DFT results

- Bi3InS6 [P21/m]: HSE06 calculated smallest direct gap 1.78 eV, calculated band gap with SOC 1.36 eV
- MnSi2 [P4/mmm, tetragonal], (001)-oriented surface: r²SCAN WF 5.0 eV